DFT results

compound & system & theory & remark & energy separation from the monolayer WSe$_{2}$ VBM up to the (0/-2) transition level [eV] \\
\hline
Se vacancy with added O near the interface of amorphous HfO2 on monolayer WSe2 & 1.6 Å from interface 1 in monolayer WSe$_{2}$ & TASK & one site in one model; one charge is only metastable; the same calculation in HSE06 missed its lab check & 1.99 \\